1. Al6P3AsSb2 in P3m1, +1% uniaxial strain along [0001]: mBEEF strain energy 1.066 meV atom⁻¹, tension-positive uniaxial stress 1.468 GPa
2. W3TiCN3 in P4mm, no. 99: DFT (LDA) electronic DOS in a window of about ±0.2 eV centered on the Fermi energy 0.446 states/eV per atom
3. LaCo4Al in Cmmm, no. 65: hybrid DFT (HSE06) magnetic moment per atom 1.27 μB per atom
4. SiGe in Imm2, no. 44, -1.6% biaxial strain in the (001) plane: PET-OMat-S (machine-learned potential) frequency of the lowest Γ-point optical mode (negative values denote imaginary frequencies) 96.35 cm-1
5. Sc4PdPt3Zn2 in Cm, no. 8: DFT-PBEsol E_form -0.94 eV/atom
6. PdP2 in C2/c, -2.4% uniaxial strain along [001]: GW (G0W0@r2SCAN) computed minimum vertical band gap 1.089 eV
7. K2ScH5 in P4/mmm, no. 123: DFT-PBEsol E_form -0.25 eV/atom
8. MnPt2 in Immm, no. 71: DFT-PBEsol (remark: not the ground state; without LO-TO splitting) highest Γ-point phonon frequency 226 cm-1
9. rubidium cadmium trichloride (RbCdCl3) in P63/mmc, no. 194: DFT-PBEsol computed Eg 3.48 eV
10. ZrNb2AlC2 in P63/mmc, no. 194: DFT-PBEsol bulk modulus K 195 GPa
11. SmNi2P2 in Fmmm, no. 69: PBEsol+DMFT largest long-lived d-shell local moment in the paramagnetic state 0.019 Bohr magnetons, max. d-shell μ_inst 0.971 Bohr magnetons, ratio of the quasiparticle effective mass to the band mass 1.152
12. LiCuAl2Se4 in I-4, no. 82: PET-MAD-S 1.6 (machine-learned potential) cell volume per atom 22.3 Å³/atom
13. SrH2PbO2Br2 in Cm: hybrid DFT (HSE06) E_form -1.63 eV/atom
14. LiCu2BiS4 in I-42m, no. 121: SevenNet-0 (machine-learned potential) E_form -0.38 eV/atom
15. Ag4S3O3 in P1, +2% biaxial strain in the (100) plane, other dimensions held: GW (G0W0@HSE06) (remark: doubtful) computed minimum vertical band gap 1.000 eV
16. Sn2P2Te5 in P-3m1, no. 164: B3LYP (remark: doubtful) computed Eg 0.55 eV
17. BaHSBr in P63mc, no. 186, on the lattice of BaHSI: DFT (r2SCAN) (remark: without LO-TO splitting) highest Γ-point phonon frequency 2693 cm-1
18. TiV2 in I4/mmm, no. 139: hybrid DFT (HSE06) computed Eg 0.00 eV
19. dinickel boride (Ni2B) in P63/mmc, no. 194, on the lattice of Pt2B: DFT (LDA) electronic DOS in a window of about ±0.2 eV centered on the Fermi energy 0.659 states/eV per atom
20. Cu2SnS3 in Cc, at 3 GPa: DFT-PBEsol frequency of the lowest Γ-point optical mode (negative values denote imaginary frequencies) 50.66 cm-1
21. L12 TiIr3 in Pm-3m, at 20 GPa: DFT-PBEsol (remark: without LO-TO splitting) highest Γ-point phonon frequency 253 cm-1
22. Cd2Al2O5 in R3m, no. 160: SCAN+rVV10 computed Eg 0.73 eV
23. Ca2NiPd in Fm-3m, no. 225, on the lattice of Ca2PtPd: hybrid DFT (HSE06) (remark: doubtful) magnetic moment per atom 0.08 μB per atom
24. AlInPBi in Pmm2, no. 25: HLE17 electronic DOS in a window of about ±0.2 eV centered on the Fermi energy 0.037 states/eV per atom